La6CuAuAl6Si4 [#189], (0001) biaxial strain, ε = +4.5% by optPBE-vdW → density of states within about 0.4 eV of the Fermi level 0.506 states/eV per atom
Sr3CaNi4O8 [Pm] by GGA-PBEsol → density of states within about 0.4 eV of the Fermi level 0.465 states/eV per atom, spin polarisation near the Fermi level -38.26 %, largest spin moment on one atom 1.108 μB
Cu2ZnSnS4 [#39] by r²SCAN → density of states within about 0.4 eV of the Fermi level 0.210 states/eV per atom
SnSi7C3Ge5 [#160], shear strain of +2.25% between the [1-100] and [11-20] directions by r²SCAN+rVV10 → density of states within about 0.4 eV of the Fermi level 0.093 states/eV per atom, energy relative to the unstrained cell 1.654 meV/atom, shear stress 1.283 GPa
HfMn3Ga8 [#156] by GGA-PBEsol → density of states within about 0.4 eV of the Fermi level 0.475 states/eV per atom, spin polarisation near the Fermi level -1.32 %, largest spin moment on one atom 3.283 μB
Ge3Si2C [P3m1], +2% biaxial strain in the (10-10) plane by HSE → density of states within about 0.4 eV of the Fermi level 0.064 states/eV per atom
Sn9C7 [#156] by r²SCAN+rVV10 → density of states within about 0.4 eV of the Fermi level 0.257 states/eV per atom
Nb4O5 [#137], (100) biaxial strain, ε = +2.4% by r²SCAN → density of states within about 0.4 eV of the Fermi level 0.344 states/eV per atom, mean in-plane stress, positive in tension 8.844 GPa